r2SCAN with HSE06 band edges run on HfZrO4 (hafnium zirconium oxide) [P-1], Cr interstitial, ordered alloy (remark: a lower state may be missing; a charge may not be stable; the carriers may be the host's own; a further charge may be stable) finished: lowest stable charge = -3 e
HSE06 hybrid DFT run on tetragonal HfSiO4 [I4_1/amd], Ni substituting for Hf (remark: this method missed its lab check) finished: lowest stable charge = -3 e
HSE06 hybrid DFT run on α-TeO2 [P4_12_12], Gd substituting for Te (remark: not checked against measurements) finished: lowest stable charge = -1 e
r2SCAN with HSE06 band edges run on cubic Zn4SeS3 [P-43m], Cl interstitial, ordered alloy (remark: a lower state may be missing; a further charge may be stable) finished: lowest stable charge = -1 e
DD-RSH-CAM run on InAl3As4 [P-43m], P on Al's site, an ordered alloy (remark: a charge may not be stable) finished: lowest stable charge = -2 e
HSE06 hybrid DFT run on cubic MgZn7Se8 (magnesium zinc selenide) [F-43m], Nb substituting for Mg, ordered alloy finished: lowest stable charge = 0.00 e
r2SCAN+rVV10 with HSE06 band edges run on stibnite Sb2S3 [Pnma], B substituting for Sb, 4c site, 6-fold coordinated by sulfur, average site–S distance 2.84 Å (remark: a further charge may be stable; a lower state may be missing) finished: lowest stable charge = -2 e
DD-RSH-CAM run on rock-salt PbSe, As interstitial (remark: a lower state may be missing; a further charge may be stable; this method missed its lab check) finished: lowest stable charge = -1 e
DD-RSH-CAM run on GaAlSb2 [P-4m2], Pt on Al's site, an ordered alloy (remark: a charge may not be stable; a further charge may be stable) finished: lowest stable charge = -2 e
HSE06 hybrid DFT run on zinc-blende CdTe [F-43m], Pd substituting for Cd (remark: a charge may not be stable) finished: lowest stable charge = -2 e
DD-RSH-CAM run on cubic Ga3AlP4 (gallium aluminum phosphide) [P-43m], Ta substituting for Al, ordered alloy (remark: a charge may not be stable) finished: lowest stable charge = -1 e